Calculated properties

compound & symmetry & method & remark & highest phonon wavenumber at q = 0 (without LO–TO splitting) [1/cm] \\
\hline
TaTiYO$_6$ & P4$_2$nm & PET-OMat-S (machine-learned potential) & without LO-TO splitting & 789 \\